Simulation summary

Mg₂SiGe₂ in No. 8 by PBEsol (remark: without LO-TO splitting) -> top optical phonon 340 cm⁻¹
Ca₂Mn₄N₂AsP in No. 38 by HSE06 (remark: not the ground state) -> largest spin moment on one atom 2.926 μB